Simulation summary

| compound | symmetry | case | functional | calculated energy gap [eV] |
|---|---|---|---|---|
| Y3Co2 | - | (0001) film, about 12 Å thick, with La for the outermost Y | vdW-DF-cx+U+SOC | 0.00 |
| Pd4AgSn | C2/m | (100) surface, 12.6 Å film | r²SCAN | 0.00 |